Simulation summary

tetragonal RuSrO$_{4}$ in #88 (j: 1.24, double counting: following, bands: r2scan, kelvin: 600) was studied in r²SCAN+DMFT at 600 K with J = 1.24 eV, where its spectral weight on magnetic ions normalised to the total at the poorer edge of the DMFT energy gap, assigned 0 if there is no gap or a broad band sets it equals 43 %.

Within r²SCAN, rhombohedral Ti$_{3}$MnSe$_{6}$ in #148 is found to have a bulk elastic modulus of 51 GPa.

Within optB86b-vdW, tetragonal SnGa$_{4}$Sb$_{2}$Se in #121 is found to have a ΔE$_{f}$ of -0.16 eV/atom.

Within r²SCAN, tetragonal ordered In$_{0.75}$Al$_{0.25}$N(1 1 2) surface in #121 (remark: may be polar) is found to have an E$_{surf}$ of 2.37 J/m².

MnFe5Al4 in Pmmm was studied in r²SCAN, where its ΔE$_{f}$ equals -0.17 eV/atom.

H2S in Pbcm was studied in r²SCAN+D4, where its net spin moment equals 0.00 μB per atom.

Ti4MoC5 in R-3m was studied in r²SCAN, where its bulk elastic modulus equals 282 GPa.

2H-CuYO$_{2}$ in #194 was studied in r²SCAN+U+rVV10, where its bulk elastic modulus equals 129 GPa.

Within r²SCAN, tetragonal IrSrSiN in #129 is found to have a calculated bandgap energy of 0.00 eV.

Within r²SCAN+U, triclinic V$_{2}$Cu$_{2}$CaO$_{8}$ in #2 is found to have a maximum atomic magnetic moment μ$_{max}$ of 0.71 Bohr magnetons, a saturation magnetization of 0.00 T and an energy of the lowest non-ferromagnetic order relative to the ferromagnetic state of -6.6 meV per magnetic atom.

Within HSE, Rb$_2$KAsF$_6$ in No. 225 is found to have a calculated direct gap E$_{g}$^dir of 5.92 eV.

Within r²SCAN+rVV10, beta-TeI(1 0 0) surface in #12 is found to have an E$_{surf}$ of 0.19 J/m².

monoclinic Zn$_{2}$CdTe$_{3}$ in #9 was studied in r²SCAN+rVV10, where its mean atomic volume equals 30.1 A^3/atom.

Within r²SCAN, hexagonal V$_{2}$Ti$_{3}$Si$_{3}$(10$\bar{1}$1) surface in #193 is found to have an E$_{surf}$ of 2.53 J/m².

cubic AlLiRb$_{2}$F$_{6}$ in #225 was studied in r²SCAN, where its shear modulus μ equals 18 GPa and its elastic modulus equals 48 GPa.

D019 WIr3 in P63/mmc was studied in r²SCAN+rVV10, where its ΔE$_{f}$ equals -0.37 eV/atom.

Within AFQMC on cohesion (against r²SCAN), trigonal Ag$_{2}$SrSe$_{2}$ in #164 is found to have a ΔE$_{coh}$ (AFQMC − DFT) of -0.05 eV/atom.

cubic Hg$_{3}$S$_{2}$F$_{2}$ in #199 was studied in G0W0 from HSE06, where its min. E$_{g}$^dir (G0W0, HSE06 start) equals 4.00 eV and its smallest vertical gap relative to the band gap E$_{g}$, both from HSE06-based G₀W₀ equals 0.09 eV.

Within r²SCAN, ScZr3N in Pm-3m is found to have a net spin moment of 0.00 μB per atom.

Within r²SCAN, hexagonal InSc$_{2}$ in #194 (remark: the magnetic order is undecided) is found to have a net spin moment of 0.31 μB per atom.

hexagonal Pd$_{2}$YB(20$\bar{2}$1) surface in #180 was studied in r²SCAN, where its E$_{surf}$ equals 1.74 J/m².

Within r²SCAN+U+rVV10, olivine FeMnSiO$_{4}$ is found to have a maximum atomic magnetic moment μ$_{max}$ of 4.24 Bohr magnetons, a saturation magnetization of 0.00 T and an energy of the lowest non-ferromagnetic order relative to the ferromagnetic state of -24 meV per magnetic atom.

orthorhombic Hf$_{2}$MgN$_{3}$ in #62 was studied in r²SCAN, where its net spin moment equals 0.00 μB per atom.

Within r²SCAN, Sc4GeTe2 in I-42d is found to have a mean atomic volume of 22.2 A^3/atom.